Relaxed structures from a DFT study of Be on B's site next to S on N's site in BN (F-43m)

They can include metastable forms and reference structures, such as a clean host or a free molecule. Learned potentials proposed many of the starting structures, and made any amorphous part.

A periodic cell (B127BeN127S), relaxed in HSE06:
256
Lattice="-7.1926 7.1926 7.1926 7.1926 -7.1926 7.1926 7.1926 7.1926 -7.1926" pbc="T T T"
B 5.273 7.075 -5.273
N 6.287 6.26 -4.459
N 4.457 8.085 -4.457
B 5.392 5.37 -3.572
B 3.568 7.189 -3.568
N 4.5 2.698 -2.699
N 2.698 4.497 -2.698
N 6.294 4.484 -2.685
N 4.489 6.289 -2.687
N 2.684 8.091 -2.684
B 7.192 1.797 -1.797
B 1.803 3.599 -1.803
B 5.396 3.592 -1.793
B 8.985 3.599 -1.8
B 3.594 5.393 -1.792
B 7.192 5.393 -1.794
B 1.791 7.193 -1.791
B 5.392 7.191 -1.792
B 3.592 8.991 -1.792
B 1.797 10.788 -1.797
N 4.498 0.9 -0.901
N 8.09 0.899 -0.898
N 2.716 2.713 -0.903
N 6.294 2.695 -0.896
N 9.879 2.703 -0.904
N 0.901 4.5 -0.901
N 4.5 4.498 -0.897
N 8.089 4.497 -0.898
N 2.695 6.295 -0.896
N 6.294 6.295 -0.898
N 0.896 8.091 -0.896
N 4.495 8.091 -0.897
N 2.699 9.887 -0.898
N 0.902 11.679 -0.902
B 7.191 0.001 0.001
B 1.819 1.802 -0.023
B 5.394 1.797 0
B 8.984 1.801 -0.002
B 0.002 3.613 -0.002
B 3.605 3.602 -0.002
B 7.191 3.597 0
B 1.8 5.399 0.001
B 5.396 5.396 0.001
B -0.001 7.194 0.001
B 3.596 7.193 0.002
B 1.798 8.991 0.001
B 0.002 10.787 -0.002
N 4.498 -0.901 0.899
N 8.09 -0.898 0.899
S -0.891 0.891 0.891
N 2.702 0.898 0.897
N 6.294 0.898 0.898
N 9.884 0.9 0.9
N 0.932 2.734 0.906
N 4.497 2.697 0.898
N 8.09 2.698 0.898
N -0.9 4.501 0.9
N 2.708 4.508 0.899
N 6.293 4.495 0.898
N 0.898 6.295 0.899
N 4.498 6.297 0.899
N -0.898 8.092 0.898
N 2.697 8.091 0.899
N 0.901 9.887 0.899
N -0.897 11.683 0.897
B 7.192 -1.797 1.796
B 1.819 -0.022 1.802
B 5.394 0 1.796
B 8.984 -0.002 1.801
B 3.598 1.796 1.796
B 7.19 1.796 1.796
B 10.769 1.801 1.801
B -1.801 3.616 1.801
B 1.823 3.621 1.801
B 5.394 3.594 1.795
B 8.984 3.6 1.798
B 0.002 5.401 1.801
B 3.601 5.4 1.796
B 7.191 5.395 1.798
B -1.796 7.195 1.796
B 1.797 7.194 1.796
B 5.396 7.193 1.798
B 0 8.991 1.796
B 3.599 8.988 1.798
B -1.796 10.787 1.796
B 1.804 10.781 1.801
B 0.023 12.566 1.802
B 0.117 1.92 1.92
N 4.5 -2.699 2.698
N 2.716 -0.903 2.713
N 6.294 -0.896 2.694
N 9.879 -0.904 2.703
N 0.932 0.906 2.734
N 4.497 0.898 2.697
N 8.09 0.899 2.698
N -0.892 2.736 2.736
N 2.705 2.702 2.701
N 6.293 2.69 2.69
N 9.885 2.699 2.699
N -2.699 4.501 2.699
N 0.904 4.506 2.703
N 4.495 4.494 2.692
N 8.09 4.494 2.694
N -0.899 6.296 2.698
N 2.695 6.296 2.693
N 6.293 6.292 2.695
N -2.69 8.092 2.69
N 0.896 8.092 2.694
N 4.496 8.091 2.696
N -0.898 9.888 2.697
N 2.699 9.885 2.698
N -2.701 11.68 2.701
N 0.903 11.67 2.713
B 1.803 -1.803 3.599
B 5.396 -1.793 3.592
B 8.985 -1.8 3.598
B 0.002 -0.002 3.613
B 3.605 -0.002 3.602
B 7.191 0.001 3.596
B -1.801 1.801 3.616
B 1.823 1.801 3.621
B 5.394 1.796 3.594
B 8.984 1.798 3.6
B -3.599 3.599 3.599
B 0.004 3.625 3.624
B 3.6 3.597 3.597
B 7.189 3.587 3.587
B -1.798 5.401 3.6
B 1.8 5.401 3.598
B 5.392 5.388 3.588
B -3.587 7.196 3.587
B 0 7.195 3.596
B 3.591 7.19 3.588
B -1.795 8.991 3.594
B 1.793 8.989 3.592
B -3.597 10.785 3.597
B 0.002 10.78 3.602
N 2.698 -2.697 4.497
N 6.294 -2.685 4.484
N 0.901 -0.9 4.5
N 4.5 -0.897 4.498
N 8.089 -0.898 4.497
N -0.9 0.9 4.501
N 2.708 0.899 4.507
N 6.294 0.899 4.495
N -2.699 2.699 4.501
N 0.904 2.703 4.506
N 4.495 2.692 4.494
N 8.09 2.694 4.494
N -4.495 4.495 4.495
N -0.898 4.509 4.508
N 2.695 4.495 4.495
N 6.291 4.471 4.471
N -2.694 6.295 4.494
N 0.898 6.297 4.497
N 4.479 6.29 4.477
N -4.471 8.095 4.471
N -0.899 8.092 4.495
N 2.685 8.092 4.484
N 0.897 9.885 4.498
B 5.392 -3.572 5.37
B 3.594 -1.792 5.392
B 7.192 -1.794 5.393
B 1.8 0.001 5.399
B 5.396 0.001 5.396
B 0.002 1.801 5.401
B 3.601 1.797 5.4
B 7.191 1.798 5.395
B -1.798 3.6 5.401
B 1.8 3.599 5.4
B 5.392 3.588 5.388
B -3.595 5.395 5.395
B 0 5.402 5.402
B 3.593 5.39 5.39
B 7.174 5.37 5.369
B -5.369 7.211 5.369
B -1.798 7.194 5.395
B 1.794 7.194 5.393
B 5.391 7.17 5.373
B -3.588 8.994 5.388
B 3.572 8.994 5.37
N 6.234 6.213 6.213
N -6.213 8.151 6.213
N 6.287 -4.459 6.26
N 4.489 -2.686 6.289
N 2.695 -0.896 6.294
N 6.294 -0.897 6.294
N 0.898 0.899 6.295
N 4.498 0.899 6.296
N -0.899 2.698 6.295
N 2.695 2.693 6.296
N 6.293 2.695 6.292
N -2.694 4.494 6.295
N 0.898 4.497 6.296
N 4.479 4.477 6.29
N -4.487 6.291 6.291
N -0.899 6.297 6.297
N 2.693 6.292 6.292
N 4.459 8.098 6.26
Be -7.017 7.017 7.017
B 5.273 -5.273 7.075
B 3.568 -3.568 7.188
B 1.791 -1.791 7.193
B 5.392 -1.792 7.191
B -0.001 0.001 7.194
B 3.596 0.002 7.193
B -1.796 1.796 7.195
B 1.797 1.797 7.194
B 5.396 1.798 7.192
B -3.587 3.587 7.196
B 0 3.597 7.195
B 3.591 3.588 7.19
B -5.369 5.369 7.211
B -1.798 5.395 7.194
B 1.794 5.393 7.193
B 5.391 5.374 7.17
B -3.595 7.19 7.19
B 3.58 7.191 7.191
N 4.457 -4.457 8.085
N 2.684 -2.684 8.091
N 0.896 -0.896 8.091
N 4.495 -0.897 8.091
N -0.898 0.898 8.092
N 2.697 0.899 8.091
N -2.69 2.69 8.092
N 0.896 2.695 8.092
N 4.496 2.696 8.091
N -4.471 4.471 8.094
N -0.898 4.495 8.092
N 2.685 4.484 8.092
N 4.459 6.26 8.098
N -6.213 6.213 8.151
B 3.592 -1.792 8.99
B 1.798 0.002 8.99
B 0 1.797 8.991
B 3.599 1.798 8.988
B -1.795 3.594 8.991
B 1.793 3.592 8.989
B -3.588 5.388 8.994
B 3.572 5.37 8.993
N 2.699 -0.898 9.887
N 0.901 0.9 9.887
N -0.898 2.697 9.888
N 2.699 2.698 9.885
N 0.897 4.498 9.885
B 1.797 -1.797 10.788
B 0.002 -0.002 10.787
B -1.796 1.796 10.787
B 1.804 1.801 10.781
B -3.597 3.597 10.785
B 0.002 3.602 10.78
N 0.901 -0.902 11.679
N -0.897 0.898 11.683
N -2.701 2.701 11.68
N 0.903 2.713 11.669
B 0.023 1.802 12.566

A periodic cell (B127BeN127S), relaxed in DD-r2SCAN (22.4% exact exchange):
256
Lattice="-7.1836 7.1836 7.1836 7.1836 -7.1836 7.1836 7.1836 7.1836 -7.1836" pbc="T T T"
B 5.266 7.066 -5.267
N 6.278 6.252 -4.453
N 4.45 8.074 -4.451
B 5.385 5.363 -3.567
B 3.563 7.179 -3.563
N 4.494 2.694 -2.695
N 2.693 4.491 -2.694
N 6.285 4.479 -2.682
N 4.483 6.281 -2.683
N 2.68 8.08 -2.681
B 7.182 1.794 -1.795
B 1.8 3.595 -1.8
B 5.389 3.587 -1.791
B 8.973 3.594 -1.798
B 3.589 5.385 -1.79
B 7.182 5.386 -1.792
B 1.788 7.184 -1.788
B 5.384 7.181 -1.789
B 3.587 8.979 -1.789
B 1.794 10.774 -1.795
N 4.492 0.898 -0.899
N 8.079 0.898 -0.897
N 2.712 2.709 -0.902
N 6.285 2.691 -0.895
N 9.866 2.7 -0.902
N 0.899 4.494 -0.899
N 4.493 4.492 -0.895
N 8.078 4.491 -0.897
N 2.691 6.286 -0.895
N 6.285 6.286 -0.896
N 0.894 8.081 -0.895
N 4.489 8.081 -0.896
N 2.695 9.874 -0.896
N 0.9 11.664 -0.9
B 7.181 0.001 0.001
B 1.816 1.799 -0.023
B 5.387 1.794 0
B 8.972 1.799 -0.002
B 0.001 3.609 -0.002
B 3.6 3.597 -0.002
B 7.181 3.592 0.001
B 1.797 5.392 0.001
B 5.388 5.389 0.001
B -0.002 7.185 0.001
B 3.591 7.184 0.002
B 1.795 8.979 0.002
B 0.002 10.773 -0.002
N 4.492 -0.9 0.899
N 8.079 -0.897 0.898
S -0.892 0.891 0.891
N 2.698 0.896 0.896
N 6.285 0.897 0.897
N 9.871 0.899 0.899
N 0.93 2.73 0.905
N 4.491 2.693 0.897
N 8.079 2.694 0.898
N -0.9 4.495 0.899
N 2.704 4.501 0.898
N 6.285 4.489 0.898
N 0.896 6.287 0.898
N 4.492 6.288 0.898
N -0.898 8.081 0.897
N 2.693 8.081 0.898
N 0.899 9.875 0.899
N -0.897 11.668 0.896
B 7.182 -1.795 1.794
B 1.816 -0.024 1.799
B 5.387 -0.001 1.794
B 8.972 -0.002 1.799
B 3.593 1.794 1.794
B 7.18 1.793 1.794
B 10.754 1.799 1.799
B -1.8 3.612 1.799
B 1.82 3.616 1.798
B 5.387 3.589 1.793
B 8.972 3.596 1.796
B 0.001 5.394 1.799
B 3.596 5.393 1.794
B 7.181 5.387 1.796
B -1.794 7.186 1.794
B 1.794 7.184 1.795
B 5.389 7.183 1.796
B -0.001 8.979 1.794
B 3.594 8.976 1.796
B -1.795 10.773 1.794
B 1.802 10.767 1.799
B 0.022 12.55 1.799
B 0.116 1.917 1.917
N 4.494 -2.696 2.694
N 2.712 -0.902 2.71
N 6.285 -0.896 2.691
N 9.866 -0.903 2.7
N 0.93 0.905 2.731
N 4.491 0.896 2.694
N 8.079 0.897 2.694
N -0.892 2.732 2.733
N 2.701 2.698 2.698
N 6.284 2.687 2.687
N 9.871 2.696 2.696
N -2.697 4.495 2.696
N 0.902 4.5 2.7
N 4.489 4.488 2.689
N 8.079 4.488 2.691
N -0.898 6.287 2.694
N 2.691 6.288 2.69
N 6.284 6.284 2.691
N -2.688 8.082 2.687
N 0.894 8.081 2.691
N 4.489 8.08 2.692
N -0.898 9.876 2.694
N 2.695 9.872 2.694
N -2.699 11.665 2.698
N 0.901 11.655 2.71
B 1.8 -1.801 3.595
B 5.389 -1.791 3.587
B 8.973 -1.798 3.594
B 0.001 -0.002 3.609
B 3.6 -0.003 3.597
B 7.181 0 3.592
B -1.8 1.799 3.612
B 1.82 1.798 3.616
B 5.387 1.793 3.589
B 8.972 1.795 3.596
B -3.596 3.594 3.595
B 0.003 3.62 3.62
B 3.595 3.592 3.592
B 7.179 3.582 3.582
B -1.796 5.394 3.596
B 1.797 5.393 3.594
B 5.384 5.381 3.584
B -3.583 7.187 3.582
B -0.001 7.185 3.592
B 3.586 7.181 3.583
B -1.794 8.98 3.589
B 1.79 8.977 3.587
B -3.593 10.771 3.592
B 0.002 10.767 3.597
N 2.693 -2.694 4.492
N 6.285 -2.682 4.479
N 0.899 -0.9 4.494
N 4.493 -0.896 4.492
N 8.078 -0.898 4.492
N -0.9 0.899 4.496
N 2.704 0.898 4.502
N 6.285 0.897 4.49
N -2.697 2.696 4.495
N 0.902 2.7 4.501
N 4.489 2.689 4.488
N 8.079 2.69 4.488
N -4.49 4.489 4.489
N -0.898 4.502 4.503
N 2.691 4.489 4.49
N 6.282 4.465 4.465
N -2.692 6.287 4.488
N 0.896 6.288 4.492
N 4.473 6.281 4.471
N -4.466 8.084 4.465
N -0.898 8.081 4.49
N 2.681 8.081 4.479
N 0.895 9.873 4.492
B 5.385 -3.568 5.363
B 3.589 -1.79 5.386
B 7.182 -1.792 5.386
B 1.797 0.001 5.392
B 5.389 0.001 5.389
B 0.001 1.799 5.394
B 3.596 1.794 5.393
B 7.181 1.795 5.388
B -1.796 3.596 5.395
B 1.797 3.594 5.394
B 5.384 3.583 5.381
B -3.591 5.388 5.389
B -0.001 5.395 5.395
B 3.588 5.383 5.383
B 7.164 5.362 5.363
B -5.363 7.202 5.363
B -1.796 7.185 5.388
B 1.791 7.184 5.386
B 5.384 7.16 5.367
B -3.584 8.982 5.381
B 3.567 8.982 5.363
N 6.227 6.205 6.206
N -6.207 8.139 6.206
N 6.278 -4.454 6.253
N 4.483 -2.683 6.281
N 2.691 -0.895 6.287
N 6.285 -0.897 6.287
N 0.896 0.898 6.287
N 4.492 0.898 6.289
N -0.898 2.694 6.288
N 2.691 2.689 6.288
N 6.284 2.691 6.284
N -2.692 4.488 6.287
N 0.896 4.491 6.289
N 4.473 4.471 6.282
N -4.482 6.283 6.283
N -0.898 6.288 6.289
N 2.688 6.284 6.284
N 4.452 8.088 6.253
Be -7.01 7.009 7.009
B 5.266 -5.267 7.067
B 3.563 -3.564 7.18
B 1.788 -1.789 7.184
B 5.384 -1.79 7.182
B -0.002 0.001 7.185
B 3.591 0.002 7.184
B -1.794 1.793 7.187
B 1.794 1.794 7.185
B 5.389 1.796 7.184
B -3.583 3.582 7.187
B -0.001 3.592 7.186
B 3.586 3.583 7.181
B -5.363 5.362 7.202
B -1.796 5.387 7.185
B 1.791 5.386 7.185
B 5.384 5.366 7.161
B -3.591 7.181 7.181
B 3.574 7.181 7.182
N 4.45 -4.451 8.075
N 2.68 -2.681 8.081
N 0.894 -0.895 8.081
N 4.489 -0.896 8.081
N -0.898 0.897 8.082
N 2.693 0.898 8.081
N -2.688 2.687 8.082
N 0.894 2.691 8.082
N 4.489 2.692 8.081
N -4.466 4.465 8.085
N -0.898 4.489 8.082
N 2.681 4.479 8.082
N -6.207 6.205 8.14
N 4.452 6.252 8.089
B 3.587 -1.79 8.979
B 1.795 0.001 8.979
B -0.001 1.794 8.98
B 3.594 1.796 8.977
B -1.794 3.589 8.98
B 1.79 3.587 8.978
B -3.584 5.381 8.983
B 3.567 5.363 8.982
N 2.695 -0.897 9.875
N 0.899 0.898 9.875
N -0.898 2.693 9.876
N 2.695 2.694 9.873
N 0.895 4.492 9.873
B 1.794 -1.795 10.774
B 0.002 -0.003 10.774
B -1.795 1.794 10.774
B 1.802 1.799 10.767
B -3.593 3.592 10.772
B 0.002 3.597 10.767
N 0.9 -0.901 11.665
N -0.897 0.896 11.669
N -2.699 2.698 11.666
N 0.901 2.709 11.655
B 0.022 1.799 12.55

A periodic cell (B127BeN127S), relaxed in r2SCAN:
256
Lattice="-7.2192 7.2192 7.2192 7.2192 -7.2192 7.2192 7.2192 7.2192 -7.2192" pbc="T T T"
B 5.293 7.103 -5.294
N 6.309 6.283 -4.475
N 4.472 8.114 -4.473
B 5.411 5.39 -3.585
B 3.58 7.215 -3.581
N 4.516 2.707 -2.709
N 2.707 4.514 -2.707
N 6.316 4.501 -2.695
N 4.505 6.312 -2.696
N 2.693 8.12 -2.694
B 7.217 1.803 -1.803
B 1.809 3.612 -1.809
B 5.416 3.605 -1.8
B 9.017 3.611 -1.807
B 3.607 5.412 -1.799
B 7.217 5.412 -1.8
B 1.796 7.219 -1.797
B 5.41 7.217 -1.798
B 3.605 9.023 -1.798
B 1.803 10.827 -1.804
N 8.119 0.902 -0.901
N 2.725 2.723 -0.906
N 6.316 2.704 -0.9
N 9.915 2.713 -0.907
N 0.903 4.516 -0.904
N 4.516 4.514 -0.9
N 8.118 4.514 -0.902
N 2.704 6.317 -0.899
N 6.316 6.317 -0.901
N 0.898 8.121 -0.899
N 4.511 8.121 -0.9
N 2.708 9.923 -0.901
N 0.904 11.722 -0.905
B 7.217 0.001 0.001
B 1.825 1.807 -0.024
B 5.414 1.803 0
B 9.016 1.808 -0.002
B 0.001 3.627 -0.002
B 3.617 3.615 -0.003
B 7.216 3.609 0
B 1.806 5.418 0.001
B 5.415 5.415 0.001
B -0.002 7.221 0.001
B 3.609 7.219 0.002
B 1.804 9.023 0.002
B 0.002 10.826 -0.002
N 8.119 -0.902 0.903
S -0.896 0.895 0.896
N 2.711 0.9 0.901
N 6.316 0.901 0.901
N 9.92 0.903 0.904
N 0.935 2.744 0.91
N 4.513 2.706 0.901
N 8.119 2.707 0.902
N -0.904 4.518 0.904
N 2.717 4.523 0.903
N 6.316 4.511 0.902
N 0.901 6.318 0.903
N 4.514 6.319 0.902
N -0.902 8.121 0.901
N 2.707 8.121 0.903
N 0.903 9.923 0.903
N -0.901 11.726 0.9
B 7.217 -1.804 1.803
B 1.825 -0.024 1.808
B 5.414 -0.001 1.803
B 9.016 -0.002 1.808
B 3.611 1.802 1.803
B 7.215 1.802 1.803
B 10.807 1.808 1.808
B -1.809 3.63 1.808
B 1.828 3.634 1.807
B 5.413 3.606 1.802
B 9.016 3.613 1.805
B 0.001 5.421 1.808
B 3.613 5.419 1.803
B 7.217 5.414 1.805
B -1.803 7.222 1.803
B 1.803 7.22 1.803
B 5.415 7.219 1.805
B 0 9.024 1.803
B 3.612 9.021 1.805
B -1.804 10.827 1.803
B 1.811 10.82 1.808
B 0.023 12.612 1.808
B 0.115 1.925 1.925
N 4.516 -2.709 2.708
N 2.725 -0.907 2.723
N 6.316 -0.9 2.705
N 9.915 -0.907 2.714
N 0.935 0.909 2.744
N 4.513 0.901 2.707
N 8.119 0.901 2.708
N -0.896 2.746 2.746
N 2.714 2.711 2.712
N 6.316 2.7 2.7
N 9.92 2.709 2.709
N -2.71 4.517 2.709
N 0.906 4.523 2.714
N 4.511 4.51 2.702
N 8.119 4.51 2.704
N -0.903 6.319 2.708
N 2.704 6.319 2.703
N 6.316 6.315 2.705
N -2.701 8.122 2.7
N 0.899 8.121 2.705
N 4.512 8.12 2.706
N -0.902 9.924 2.707
N 2.708 9.921 2.708
N -2.712 11.723 2.712
N 0.905 11.712 2.723
B 1.809 -1.81 3.613
B 5.416 -1.8 3.605
B 9.017 -1.807 3.612
B 0.001 -0.002 3.627
B 3.617 -0.003 3.615
B 7.216 0 3.61
B -1.809 1.808 3.631
B 1.828 1.807 3.634
B 5.413 1.801 3.607
B 9.016 1.804 3.614
B -3.613 3.612 3.613
B 0.003 3.638 3.638
B 3.613 3.61 3.61
B 7.215 3.6 3.6
B -1.805 5.421 3.614
B 1.806 5.42 3.612
B 5.411 5.407 3.601
B -3.601 7.223 3.6
B -0.001 7.221 3.61
B 3.604 7.216 3.601
B -1.803 9.024 3.607
B 1.799 9.022 3.605
B -3.611 10.825 3.61
B 0.002 10.82 3.615
N 2.707 -2.708 4.514
N 6.316 -2.696 4.501
N 0.903 -0.904 4.517
N 4.516 -0.9 4.515
N 8.118 -0.902 4.514
N -0.904 0.903 4.518
N 2.717 0.902 4.524
N 6.316 0.901 4.512
N -2.71 2.709 4.517
N 0.906 2.713 4.523
N 4.511 2.702 4.51
N 8.119 2.704 4.51
N -4.512 4.511 4.512
N -0.902 4.525 4.525
N 2.705 4.511 4.512
N 6.313 4.487 4.488
N -2.705 6.318 4.51
N 0.901 6.32 4.514
N 4.495 6.313 4.494
N -4.488 8.124 4.488
N -0.903 8.121 4.512
N 2.695 8.121 4.501
N 0.899 9.922 4.515
B 5.411 -3.586 5.39
B 3.607 -1.799 5.413
B 7.217 -1.801 5.413
B 1.806 0.001 5.419
B 5.415 0.001 5.416
B 0.001 1.808 5.421
B 3.613 1.802 5.42
B 7.217 1.804 5.415
B -1.805 3.613 5.421
B 1.806 3.611 5.42
B 5.411 3.601 5.408
B -3.609 5.415 5.415
B -0.001 5.422 5.422
B 3.606 5.409 5.41
B 7.199 5.389 5.39
B -5.39 7.238 5.39
B -1.805 7.22 5.415
B 1.8 7.22 5.413
B 5.411 7.195 5.394
B -3.602 9.027 5.408
B 3.585 9.026 5.39
N 6.258 6.236 6.237
N -6.237 8.18 6.237
N 6.309 -4.476 6.284
N 4.505 -2.697 6.312
N 2.704 -0.9 6.318
N 6.316 -0.901 6.318
N 0.901 0.902 6.318
N 4.514 0.902 6.32
N -0.903 2.707 6.319
N 2.704 2.702 6.319
N 6.316 2.704 6.315
N -2.705 4.51 6.318
N 0.901 4.514 6.32
N 4.495 4.493 6.313
N -4.503 6.314 6.314
N -0.903 6.32 6.32
N 2.702 6.315 6.316
N -2.705 8.122 6.315
N 4.474 8.128 6.284
Be -7.046 7.044 7.045
B 5.293 -5.294 7.103
B 3.58 -3.582 7.215
B 1.796 -1.798 7.22
B 5.41 -1.798 7.217
B -0.002 0.001 7.221
B 3.609 0.002 7.22
B -1.803 1.802 7.222
B 1.803 1.803 7.22
B 5.415 1.805 7.219
B -3.601 3.6 7.223
B -0.001 3.609 7.222
B 3.604 3.601 7.217
B -5.39 5.389 7.239
B -1.805 5.414 7.221
B 1.8 5.412 7.22
B 5.411 5.393 7.195
B -3.608 7.216 7.217
B 3.591 7.217 7.218
N 4.472 -4.473 8.115
N 2.693 -2.695 8.121
N 0.898 -0.9 8.121
N 4.511 -0.901 8.121
N -0.902 0.901 8.122
N 2.707 0.902 8.121
N -2.701 2.7 8.122
N 0.899 2.704 8.122
N 4.512 2.705 8.12
N -4.488 4.487 8.125
N -0.903 4.511 8.122
N 2.695 4.501 8.122
N -2.705 6.315 8.122
N 4.474 6.283 8.129
N -6.237 6.236 8.18
B 3.605 -1.798 9.024
B 1.804 0.001 9.024
B 0 1.803 9.024
B 3.612 1.805 9.021
B -1.803 3.606 9.025
B 1.799 3.605 9.022
B -3.602 5.407 9.027
B 3.585 5.39 9.026
N 2.708 -0.901 9.923
N 0.903 0.903 9.924
N -0.902 2.706 9.925
N 2.708 2.707 9.921
N 0.899 4.514 9.922
B 1.803 -1.804 10.828
B 0.002 -0.003 10.827
B -1.804 1.802 10.827
B 1.811 1.807 10.82
B -3.611 3.61 10.825
B 0.002 3.615 10.82
N 0.904 -0.905 11.722
N -0.901 0.9 11.726
N -2.712 2.711 11.723
N 0.906 2.723 11.713
B 0.023 1.807 12.613
